Calculated properties

Q: What does PBE0-D3(BJ) give for gaseous SeClBr?
A: The R(Se-Cl), central atom-ligand is 2.148 Å, the R(Se-Br), central atom-ligand is 2.297 Å, the IAO atomic charge at the Se centre is 0.30 e and the net atomic charge of the central selenium atom by Bader partitioning is 0.51 e.

Task: estimate the ωB97X-D3(BJ) result for gaseous SeCl(SMe)⁻ (doublet, anion of: chloro(methanethiolato)selenium).
Answer: interatomic distance d(Se-Cl) 2.869 Å, interatomic distance d(Se-S) 2.146 Å and θ(Cl–Se–S) 94 degrees

Task: estimate the ωB97X-D3(BJ) result for gaseous SeCl3⁺ (singlet, cation of: selenium trichloride).
Answer: Se(center)–Cl(ligand) distance 2.088 Å and Cl–Se–Cl angle 101 degrees

Q: What does ωB97X-D3(BJ) give for gaseous SeCl(NCO) (name: chloro(isocyanato)selenium)?
A: The interatomic distance d(Se-Cl) is 2.150 Å, the interatomic distance d(Se-N) is 1.817 Å and the θ(Cl–Se–N) is 101 degrees.

Q: What does ωB97X-D3(BJ) give for gaseous SeCl2⁻ (doublet, anion of: selenium dichloride)?
A: The Se(center)–Cl(ligand) distance is 2.396 Å and the Cl–Se–Cl angle is 158 degrees.

Task: estimate the ωB97X-D3(BJ) result for gaseous SeCl(NCO)⁻ (doublet, anion of: chloro(isocyanato)selenium).
Answer: interatomic distance d(Se-Cl) 2.460 Å, interatomic distance d(Se-N) 2.001 Å and θ(Cl–Se–N) 156 degrees